{"compound": "SrRhAlSi2", "space_group": "I-4m2", "method": "r²SCAN", "resistivity times mean free path along worst axis [×10⁻¹⁶ Ω m²]": 37.9}
{"compound": "Ca3Mg2Ga4", "space_group": "#12", "method": "r²SCAN", "resistivity times mean free path along worst axis [×10⁻¹⁶ Ω m²]": 32.8}
{"compound": "La6GeP2Te3", "space_group": "#12", "method": "r2SCAN+rVV10", "resistivity times mean free path along worst axis [×10⁻¹⁶ Ω m²]": 36.4}
{"compound": "K2CePaSe4", "space_group": "P2/m", "method": "r2SCAN+rVV10", "resistivity times mean free path along worst axis [×10⁻¹⁶ Ω m²]": 164, "spin polarisation of current [%]": 99}
{"compound": "NbMo6Cr", "space_group": "#38", "method": "r²SCAN", "resistivity times mean free path along worst axis [×10⁻¹⁶ Ω m²]": 10.4, "spin polarisation of current [%]": -13}
{"compound": "La2PtCu", "space_group": "#26", "method": "r²SCAN", "resistivity times mean free path along worst axis [×10⁻¹⁶ Ω m²]": 20.0}
{"compound": "Pt2HfGa", "space_group": "#194", "method": "r²SCAN", "resistivity times mean free path along worst axis [×10⁻¹⁶ Ω m²]": 33.6}
{"compound": "Nb2Mo3", "space_group": "#123", "method": "r²SCAN", "resistivity times mean free path along worst axis [×10⁻¹⁶ Ω m²]": 8.60}
{"compound": "Sc3Pd4In4", "space_group": "#71", "method": "r²SCAN", "resistivity times mean free path along worst axis [×10⁻¹⁶ Ω m²]": 33.4}
{"compound": "Ir2Zn3Sn2", "space_group": "#194", "method": "r²SCAN", "resistivity times mean free path along worst axis [×10⁻¹⁶ Ω m²]": 21.5}
{"compound": "NaPdPb", "space_group": "Fmmm", "method": "r²SCAN", "resistivity times mean free path along worst axis [×10⁻¹⁶ Ω m²]": 24.7}
{"compound": "YScCTe", "space_group": "#187", "method": "r²SCAN", "resistivity times mean free path along worst axis [×10⁻¹⁶ Ω m²]": 208}
{"compound": "PtSn5Se4", "space_group": "#139", "method": "r2SCAN+rVV10", "resistivity times mean free path along worst axis [×10⁻¹⁶ Ω m²]": 55.8}
{"compound": "Ca3Au4Sn2", "space_group": "C2/m", "method": "r²SCAN", "resistivity times mean free path along worst axis [×10⁻¹⁶ Ω m²]": 35.7}
{"compound": "TiPdB", "space_group": "#63", "method": "r²SCAN", "resistivity times mean free path along worst axis [×10⁻¹⁶ Ω m²]": 40.2}
{"compound": "ordered Zr0.5Ti0.5C", "space_group": "#166", "method": "r²SCAN", "resistivity times mean free path along worst axis [×10⁻¹⁶ Ω m²]": 28.0}
{"compound": "Ni2Pd", "space_group": "#62", "method": "r²SCAN", "resistivity times mean free path along worst axis [×10⁻¹⁶ Ω m²]": 12.6, "spin polarisation of current [%]": 53}
{"compound": "NiCuZn", "space_group": "#44", "method": "r²SCAN", "resistivity times mean free path along worst axis [×10⁻¹⁶ Ω m²]": 10.2}
{"compound": "Cu2IrO6", "space_group": "#58", "method": "r²SCAN", "resistivity times mean free path along worst axis [×10⁻¹⁶ Ω m²]": 42.8}
{"compound": "Co2Ni3Cu", "space_group": "#164", "method": "r²SCAN", "resistivity times mean free path along worst axis [×10⁻¹⁶ Ω m²]": 9.69, "spin polarisation of current [%]": 64}
{"compound": "TaV2Pd8", "space_group": "#12", "method": "r²SCAN", "resistivity times mean free path along worst axis [×10⁻¹⁶ Ω m²]": 27.7}
{"compound": "CaScMg", "space_group": "#129", "method": "r²SCAN", "resistivity times mean free path along worst axis [×10⁻¹⁶ Ω m²]": 227}
{"compound": "Nb3Fe8Al", "space_group": "#156", "method": "r²SCAN", "resistivity times mean free path along worst axis [×10⁻¹⁶ Ω m²]": 20.4, "spin polarisation of current [%]": -18}
{"compound": "Er2Al3Ge4", "space_group": "Cmce", "method": "r²SCAN", "resistivity times mean free path along worst axis [×10⁻¹⁶ Ω m²]": 71.3}